Simulation summary

Q: What does r²SCAN give for ordered Ga0.25Al0.75N (space group Cm, #8)?
A: The electron effective mass is 0.28 mₑ.